{"formula": "α-quartz SiO2", "sg": "P3221", "case": "Ag_Si center, charge +1, spin 1, about C1 symmetry, nucleus: O with 1 Si at 1.70 Å and 1 Ag at 2.23 Å, 2.94 Å from the atom with the most spin", "xc": "DD-PBE0 on HSE06 geometries", "remark": "a lower, rearranged state exists; may be spin-contaminated", "¹⁷O Fermi contact term [MHz]": -27.5, "anisotropic ¹⁷O hyperfine coupling constant b (A∥ = a + 2b) [MHz]": -69.0, "eQV_zz/h at the ¹⁷O nucleus [MHz]": -15.2, "spin-up minus spin-down electron count in the atom's Voronoi cell [electrons]": 0.945}
{"formula": "amorphous HfO2 with 6.7 OH per nm², then with OH replaced by Cl at 5.0 per nm²", "case": "recoil ejection of HfCl from the surface, outward normal kick, whole HfCl moiety, anchored by 3 Hf-O and 2 Hf-Cl bonds, Hf 2.36 Å below the highest atom, 1.19 nm² cell, 0 K", "xc": "DFT-r2SCAN", "remark": "not checked against measurements; a learned potential made the glass", "ΔE for removal of neutral HfCl to infinity (all atoms frozen) [eV]": 18.92}
{"formula": "initially unpassivated 4H-SiC(11-20) with 0.9 nm⁻² adsorbed O", "case": "removal of one surface atom as Si(g), 1.07 nm² surface cell", "xc": "RPBE//r²SCAN+rVV10", "remark": "not checked against measurements; a rebuilt layer, which a real surface needn't reach; an upper bound; this coverage is unstable against its neighbours, or a lower structure was missed", "minimum removal energy over the sites sampled, any ligands coming from the surface [eV]": 6.61}
{"formula": "Si(100) 2×1 with both atoms of every dimer bearing one F", "case": "etch step (*Si)2(*SiF)GeF + F(g) → (*Si)(*SiF)GeF2 + *Si• (F• breaking the Ge-Si back bond, from the Ge side; Ge in place of the reacting Si atom), 1.18 nm² surface cell", "xc": "HSE06-D3(BJ)//r²SCAN+rVV10 with a ωB97M-V cluster correction", "remark": "not checked against measurements; its electronic state is in doubt", "energy of the product relative to the separated reactants [eV]": -2.70}
{"formula": "bare α-Al2O3 (0001) substrate", "case": "surface Al atom (bonded to 3 O, and to O of the adsorbate; 0.3 Å above the adsorbate-free surface's top heavy atom; one of 3 alike) beside intact adsorbed Ti(OMe)4, surface concentration Γ = 0.73 nm⁻²", "xc": "HSE06 ΔSCF on r²SCAN+rVV10 geometries", "remark": "its lab check passed, but had no case like this; its calibration, in a metal, may not carry over", "Al 2p3/2 BE (vs. E_vac of the adsorbate-free surface, one-point calibration to experiment) [eV]": 78.50}
{"formula": "reaction Mo(CH2CHCH2)Cp(CO)2* → Mo(CH2CCH2)Cp(CO)2* + H* on Mo(321) precovered with 10.8 H per nm²", "case": "surface cell area 1.67 nm²", "xc": "harmonic transition-state theory on RPBE//rev-vdW-DF2", "remark": "the barrier may be too low, as DFT didn't follow the whole path; may be too fast, as any rise to the separated fragments isn't counted", "log10 of the reactive uptake coefficient at 300 °C, excluding site blocking by the layer": -13.4}
{"formula": "AlN", "case": "S_N–Si_Al pair, charge +1, spin 1/2, about Cs symmetry, nucleus: N with 1 Si at 1.77 Å and 3 Al at 1.91 to 1.94 Å, 1.77 Å from the atom with the most spin, mean of 2 alike", "xc": "DFT-HSE06", "PAW-sphere p spin population of the atom [electrons]": 0.038}
{"formula": "MgO", "case": "N_O–V_O pair, charge +2, spin 1/2, about C2 symmetry, nucleus: Mg with 4 O at 1.96 to 2.09 Å and 1 N at 2.07 Å, 2.07 Å from the atom with the most spin, mean of 2 alike", "xc": "r²SCAN on HSE06 geometries", "remark": "the isotropic part lacks core polarization", "A_iso(²⁵Mg) [MHz]": 4.37, "axial component b of the ²⁵Mg hyperfine tensor (A_∥ = A_iso + 2b) [MHz]": -0.20}